Simulation summary

We ran PBEsol on rescaled r2SCAN geometries on the Al_Mo–Cl_Mo defect pair in Mo (Im-3m, No. 229) (108-site supercell, pair separation 3.23 Å, lattice-site separation 3.15 Å, 2 common host neighbors) (remark: the same calculation in r2SCAN missed its lab check on indium's pairs in Cu and Ag; may not be converged with the k-mesh) and found that its binding energy (positive if they attract) is -0.082 eV.
We ran PBEsol on rescaled r2SCAN geometries on the Mg_Ru + C_i defect complex in Ru (P63/mmc, No. 194) (96 atoms in the defect-free supercell) (remark: not checked against measurements; the interaction reaches far, so further shells and periodic images may matter) and found that its binding energy (of the most stable configuration found, positive if they attract) is 0.321 eV.